Calculated properties

Ru_5 adsorbed on NH-for-N substituted TiN(111) (the next N layer fully replaced by NH), unreacted on the surface | DFT (PBEsol) (remark: the same calculation in r2SCAN+rVV10 missed its lab check; a much lower form may have been missed; rests on an intact structure that is metastable against reacting with the surface; an idealized termination) | energy of the heaped or upright form less the flat-lying form -3.12 eV
polar orthorhombic (Pca21) HfO₂ with Mn on 6.25% of the cation sites and compensating vacancies on 3.12% of the O sites, no applied stress, one SQS realization with cell contents Hf₃₀Mn₂O₆₂ | DFT-LDA (remark: not checked against measurements) | a-axis length 5.172 Å | b 4.969 Å | cell length c 5.023 Å
clean Si(001)-(2×1) with one Ga atom in the nearest equivalent top-layer site not bonded to the reaction site, reaction PH3(g) → PH2* + H* (dissociative adsorption) at the two atoms of one dimer (bare Si and bare Si), 2.36 nm² supercell | r²SCAN+rVV10 (remark: this method missed its lab check on barriers) | energy of the transition state above the separated reactants -0.50 eV | Ea,rev 1.86 eV
p(2×1)-O/Mo(110) (0.5 ML, threefold hollow), O atom (bonded to H and C; donating an H bond to O) of intact adsorbed acetic acid, adsorbate coverage of 0.89 per nm² | RPBE ΔSCF on r²SCAN+rVV10 geometries | binding energy Eb of the oxygen 1s level with respect to the Fermi energy after calibration to one experimental line 533.36 eV
α-cristobalite SiO₂(101) surface with 4.9 single silanol groups per nm², O atom (in C12H29HfO4; bonded to H, C and Hf; donating an H bond to O) of reacted Hf(OiPr)4 (turned into C12H29HfO4 (with H from the slab, on O)), adsorbate coverage of 0.61 per nm² | r²SCAN on r²SCAN+rVV10 geometries (remark: other products may be lower) | net Bader charge of the oxygen atom in the ground state -1.24 e | final-state partial charge on O from Bader analysis, including the charge of the core hole -0.80 e | core-hole-induced increase in the adsorbate's Bader electron count (overestimates CT) 0.09
bare Rh(111), C atom (in C8H10O2Ru; bonded to 2 H, C and Ru; one of 2 alike) of the adsorbed product of the step Ru(dmbd)(CO)3 → Ru(dmbd)(CO)2* + CO* (dmbd = 2,3-dimethylbutadiene), coverage 1.01 per nm² | r²SCAN on r²SCAN+rVV10 geometries (remark: the product may have lower forms; a charge-transfer final state, so the main line may lie higher) | final-state partial charge on C from Bader analysis, including the charge of the core hole -1.18 e | core-hole-induced increase in the adsorbate's Bader electron count (overestimates CT) 0.88
SiHI adsorbed on the Si-terminated TaSi₂(101̄2) surface | rev-vdW-DF2 | shortest Si_ads–Si_surf distance 2.44 Å | d_min(Si–Ta), adsorbate Si to surface Ta 2.58 Å | d_min(H–Ta), adsorbate H to surface Ta 1.90 Å | d_Si–H of the adsorbed species 1.78 Å | d_Si–I of the adsorbed species 2.47 Å
Si₃₆O₇₅H₆ model of amorphous SiO₂ with a 1:6 OH-to-Si ratio, one CO molecule, single-cell bottleneck in a ring containing 6 silicon and 6 oxygen atoms, center-to-nearest-atom distance 1.93 Å in the pristine glass, closest approach 2.47 Å between C and O, evaluated at the transition state | r²SCAN+rVV10 (remark: the glass is a bond-switching model) | highest harmonic eigenfrequency of the guest with the glass immobilised 2110 cm⁻¹ | ω_harm of the guest (2nd highest mode, fixed host) 370 cm⁻¹ | 3rd highest harmonic frequency of the guest (host atoms fixed) 300 cm⁻¹ | 4th highest harmonic vibrational wavenumber of the guest in the rigid glass 250 cm⁻¹ | 5th highest harmonic vibrational wavenumber of the guest in the rigid glass 240 cm⁻¹
interstitial oxygen just below the Al/Co-terminated (110) surface of CoAl, most favorable subsurface site in the 2.15–4.3 Å depth range for the most weakly adsorbed atom at a coverage of 10.3 O atoms per nm² (7 per supercell), the rest left on the surface | rev-vdW-DF2 (remark: magnetic, but relaxed without spin) | O vib. freq. (fixed host, min. of 3 modes) 346 cm⁻¹ | middle of the three vibrational frequencies of O (host atoms fixed) 398 cm⁻¹ | vibrational wavenumber of O in the frozen host (highest of its three modes) 638 cm⁻¹
free-standing (1̄11) slab of monoclinic (P21/c) HfO₂ with 3 cation layers, relaxed in-plane lattice parameters, as-cut surface areas, clean surfaces | r²SCAN+rVV10 (remark: not checked against measurements) | layer-averaged bond length for cation layer 1 (layer 1 outermost, both faces averaged) 2.095 Å | layer-averaged bond length for cation layer 2 (layer 1 outermost, both faces averaged) 2.115 Å
amorphous Al₂O₃ surface bearing 7.2 OH groups per nm², reaction [C4H12NSi]* + Mo(C6H6)2 → [C4H12NSi]Mo(C6H6)* + C6H6 at a full inhibitor layer of bis(dimethylamino)dimethylsilane (bound by SiMe2(NMe2)2 + H* → SiC4H12N* + C2H7N; 1.8 per nm²), less one molecule per cell,, surface cell area 1.11 nm² | rev-vdW-DF2//r²SCAN+rVV10 (remark: not checked against measurements; a structure isn't fully relaxed; an unconfirmed saddle; one patch of a glass that a learned potential made; the slab has a lower form) | saddle-point energy relative to the isolated reactants 2.03 eV
interstitial O in a non-crystalline In-Ga-Zn mixed oxide (In:Ga:Zn = 4:2:3 by moles of metal), at a site where it rests at charge 0 as a peroxide ion, with O bonded to Ga at 1.89 Å, Zn at 2.09 Å, and O bonded to Ga at 2.05 Å, Zn at 2.25 Å, In at 2.40 Å | HSE06 (relaxed in HSE06) (remark: a learned potential made the glass; not checked against measurements, and a related check on crystals missed; the RPA puts such levels lower in energy; one site in one model) | (0/-2) thermodynamic transition level below the conduction band edge 0.56 eV
free pair of neutral argon and germanium atoms, lowest state identified, atoms colliding head-on, vs. initial relative kinetic energy | scalar-relativistic CCSD(T) (remark: not checked against measurements) | minimum approach distance at an energy of 1 eV 2.190 Å | minimum approach distance at an energy of 3 eV 1.903 Å | minimum approach distance at an energy of 10 eV 1.585 Å | minimum approach distance at an energy of 30 eV 1.306 Å | minimum approach distance at an energy of 100 eV 1.002 Å | minimum approach distance at an energy of 300 eV 0.736 Å
gaseous Rh(CO)(NMe3), name: carbonyl(trimethylamine)rhodium | ωB97M-V//ωB97X-D3(BJ) (remark: not checked against measurements; a ground state's spin is unsure) | adiabatic ionisation potential (AIP) 6.49 eV
bare Ru(0001), reaction HfCp(NMe2)3 → C11H22HfN3* + H* (by C-H scission; HfCp(NMe2)3 = (cyclopentadienyl)tris(dimethylamido)hafnium) at a full inhibitor layer of diethyl sulfide (bound by Et2S → C2H5S* + C2H5*; 2.5 per nm²), less one molecule per cell,, 1.57 nm² cell, gas at 10 Pa | transition-state theory on rev-vdW-DF2//r²SCAN+rVV10 (remark: not checked against measurements; with estimated vibrations) | Arrhenius activation energy referenced to the adsorbed state at 250 °C 0.75 eV | log10 k_fwd (k_fwd in s⁻¹, adsorbed reactant) at 250 °C 5.9 | log10 of the reverse rate constant in s⁻¹ at 250 °C 6.3 | decadic logarithm of the reaction probability per incident molecule at 250 °C -2.7
Ir(acac)3 adsorbed on Ir(111) precovered with 5.0 O per nm², 1.61 nm² cell, acac: acetylacetonate | rev-vdW-DF2 | total net Bader charge summed over the adsorbate atoms 0.15 e | adsorption-induced work function change -1.96 eV | highest adsorbate normal-mode frequency (harmonic approximation) 3110 cm⁻¹
the Σ51 (1 1 10)[1-10] symmetric tilt grain boundary in bcc Nb | r2SCAN meta-GGA (remark: this method missed its lab check) | grain boundary energy per unit area 0.807 J m-2 | ΔV/A 0.05 Å
graphite (0001), one impact of a neutral 14 eV Ar atom, incidence angle 60° from the surface normal, impact parameters 1.62 and 0.99 Å to two top-layer C atoms, slab at 0 K, depth measured from the topmost host atom, positive inward | r²SCAN molecular dynamics (remark: one trajectory, not a mean) | increase in potential energy at t = 1.3 fs -0.03 eV | increase in potential energy at t = 9.2 fs 0.01 eV | increase in potential energy at t = 17.1 fs 0.15 eV | increase in potential energy at t = 25.1 fs 0.62 eV | increase in potential energy at t = 33.3 fs 1.63 eV | increase in potential energy at t = 42 fs 2.49 eV
gaseous NFBr, name: bromofluoronitrogen | ωB97M-V//ωB97X-D3(BJ) (remark: not checked against measurements; spin-contaminated) | vertical detachment energy (VDE) of the anion as a loosely bound fragment complex 3.24 eV
bare W(110), reaction Hf(NMe2)4 → C8H23HfN4* + H* (by C-H scission; Hf(NMe2)4 = tetrakis(dimethylamido)hafnium) at a full inhibitor layer of C6H6 (bound by C6H6 → C6H5* + ½ H2; 2.7 per nm²), 1.48 nm² cell, gas at 10 Pa | transition-state theory on rev-vdW-DF2//r²SCAN+rVV10 (remark: not checked against measurements; with estimated vibrations) | Arrhenius activation energy referenced to the adsorbed state at 250 °C 1.34 eV | log10 k_fwd (k_fwd in s⁻¹, adsorbed reactant) at 250 °C -4.4 | decadic logarithm of the reaction probability per incident molecule at 250 °C -16.9
amorphous In-Ga-Zn oxide (In:Ga:Zn = 1:4:1), O atom (bonded to 2 Ga and 2 Zn at 1.81 to 2.14 Å), defect-free, quenched sample 1 | LAK on r²SCAN geometries (remark: such values missed their lab check; a learned potential made the glass) | ¹⁷O NMR quadrupolar coupling parameter C_Q 2.05 MHz
Pt2Ga3 (space group P-3m1), r2SCAN structure | r²SCAN + Boltzmann transport with a constant relaxation time (remark: this method missed its lab check on Hall coefficients for a constant mean free path) | ordinary Hall coefficient for B ∥ a and ωcτ ≪ 1 at 295 K (RH < 0 for electrons) 5.28 ×10⁻¹⁰ m³/C | 295 K low-field ordinary Hall coefficient (B along c, electrons negative, holes positive) 4.48 ×10⁻¹⁰ m³/C | low-field ordinary Hall constant at 295 K, averaged over field directions (positive if hole-like) 5.02 ×10⁻¹⁰ m³/C
[TiOF₂(OH)₂]²⁻ in aqueous solution, distorted square pyramid, spin multiplicity 1 | ωB97M-V/SMD//B3LYP-D4 with no outer waters | intrinsic atomic orbital (IAO) charge of the Ti atom 1.45 e | mean IAO ligand charge ⟨q(F)⟩ -0.67 e | mean IAO charge of the hydroxo ligands -0.61 e | IAO charge on the oxo ligand -0.90 e | net atomic charge of the most positive H from IAO population analysis 0.372 e
Ni_Si substitutional defect at the coincidence interface formed by the Si-terminated (111) surfaces of NiSi₂ and zinc-blende SiC, ground-state site, one antisite per 1.13 nm² of interface, 9:13 surface-cell match, rotation angle 13.9°, SiC under 2.9% and 2.9% in-plane strain | r2SCAN meta-GGA (remark: an idealized interface, with no sites tried inside the SiC) | shortest Ni-Si bond length at the antisite atom 2.28 Å | nearest-neighbour Ni-Ni distance of the antisite atom 2.45 Å | Bader charge on the Ni antisite atom -0.21 e | V_Voronoi of the Ni antisite atom 12.9 Å³
decomposition of MoOCl₄* to MoOCl₃* + Cl* over silicon-terminated tetragonal MoSi₂(112) with preadsorbed oxygen (12.1 atoms/nm²), supercell area of 1.24 nm² | rev-vdW-DF2 (remark: the layer has a lower arrangement that the search missed; the surface itself rearranges; may include a further rebuilding of the surface) | stretched Mo-Cl bond length in the TS geometry (bond breaking) 3.48 Å | modulus of the imaginary harmonic frequency of the transition structure on a rigid slab 21 cm⁻¹ | net adsorbate charge at the transition state from Bader analysis -1.24 e | ZPE correction to the forward barrier -0.01 eV
decomposition of Hf(N(CH₃)₂)2* to Hf(N(CH₃)₂)* and N(CH₃)₂* on the Hf/N-terminated (100) surface of HfN | rev-vdW-DF2 (remark: the program warned about an electronic state) | stretched Hf-N bond length in the TS geometry (bond breaking) 3.35 Å | modulus of the imaginary harmonic frequency of the transition structure on a rigid slab 88 cm⁻¹ | net adsorbate charge at the transition state from Bader analysis -0.64 e | ZPE correction to the forward barrier -0.04 eV
amorphous InGaZnO4, H on metal at interstitial H (charge -1) | HSE06 on r²SCAN geometries (remark: such values missed their lab check, which had only other elements; a learned potential made the glass; some sites aren't minima in HSE06; some sites include a lasting rearrangement of the glass; most sites probably have a lower form) | average absolute value of C_Q(²H) across 63 sites 0.064 MHz | smallest absolute ²H quadrupole coupling constant C_Q among 63 sites 0.026 MHz | unsigned quadrupolar coupling C_Q of the ²H nucleus, greatest value among 63 sites 0.108 MHz | 1σ scatter of absolute ²H C_Q values over 63 sites 0.017 MHz | size of the quadrupole coupling C_Q of ²H (mean over the 4 sites where it's bonded to 1 Ga) 0.074 MHz | size of the quadrupole coupling C_Q of ²H (mean over the 15 sites where it's bonded to 1 Ga and 1 Zn) 0.067 MHz
cobalt monosilicide (CoSi) (space group P2₁3), Al-on-Si substitution | PBEsol + defect scattering theory (remark: not checked against measurements; only the initial slope, as a whole at.% may add far less; may not be converged with the cell's size) | Δρ0/c in the dilute limit 49.4 μΩ cm per at.%
Si(001)-(2×1), otherwise clean, 1 subsurface C atom under the site, reaction Cl* + H* → HCl(g) (recombinative desorption) at the two atoms of one dimer (Si-Cl and Si-H), 2.36 nm² supercell | RPBE//r²SCAN+rVV10 (remark: r2SCAN+rVV10 missed its lab check on barriers; no saddle was found) | barrier height 2.47 eV
amorphous In-Ga-O with In:Ga = 1:5, O atom (bonded to 2 In and 1 Ga; 3.17 Å from the defect) at interstitial H (charge -1; as H on metal; nearest metals Ga at 1.7 Å, In at 2.3 Å, Ga at 2.5 Å, In at 2.8 Å and In at 3.1 Å) | r2SCAN meta-GGA (remark: not checked against measurements; a learned potential made the glass; usually not the lowest form at this charge; without the cell's charged background, about 0.2 eV higher per unit of positive charge; with the core hole its sign may differ) | initial-state O 1s binding energy relative to the average for oxygen in the defect-free film -0.34 eV | change in the atom's initial-state O 1s binding energy on introducing the defect -0.03 eV
gas-phase addition reaction of WO₂Cl₂ with SiH₄ giving W(SiH₃O)(OH)Cl₂ | ωB97M-V//ωB97X-D3(BJ) (remark: not checked against measurements; strong spin-orbit coupling is left out) | enthalpy change of the reaction at 298 K -1.0 kJ/mol | reaction Gibbs free energy (T = 100 °C, p = 1 bar) 34.5 kJ/mol | reaction Gibbs free energy (T = 200 °C, p = 1 bar) 45.4 kJ/mol | reaction Gibbs free energy (T = 300 °C, p = 1 bar) 56.3 kJ/mol | reaction Gibbs free energy (T = 400 °C, p = 1 bar) 67.1 kJ/mol
Ca-doped m-ZrO₂ (P21/c), 3.12 cat% Ca, with 1.56% compensating O vacancies, in-plane lattice fixed to the polar phase's (001) plane at -3% biaxial strain, most stable orientation of this phase, one Zr₃₁CaO₆₃ special quasirandom structure | r²SCAN+rVV10 | effective coordination number of Ca 5.8 | average bond distance of Ca to its bonded neighbors 2.246 Å | effective coordination number of Zr 6.5 | average bond distance of Zr to its bonded neighbors 2.112 Å | effective coordination number of O 3.3 | average bond distance of O to its bonded neighbors 2.113 Å